Simulation summary

PET-OMat-S (machine-learned potential) run on MgLa2Cu3Al4 (P-4m2), -3.6% biaxial strain in the (100) plane, other dimensions held finished: elastic strain energy = 28.71 meV atom⁻¹, ⟨σ_∥⟩ (tension positive) = -6.960 GPa
r²SCAN run on HfTi4N (C2/c, No. 15), +2.4% equibiaxial strain in (010) finished: electronic density of states near the Fermi level (within about 0.4 eV) = 0.847 states/eV per atom, elastic strain energy = 11.96 meV atom⁻¹, ⟨σ_∥⟩ (tension positive) = 5.084 GPa
r2SCAN+rVV10 run on CrGaSe3 (P21/m, No. 11), nonmagnetic calculation finished: total energy with respect to the ferromagnetically initialized calculation = 1522 meV per Cr atom
DFT-LDA run on Sn4PbHgSe6 (C2/m, No. 12) finished: electronic density of states near the Fermi level (within about 0.4 eV) = 0.270 states/eV per atom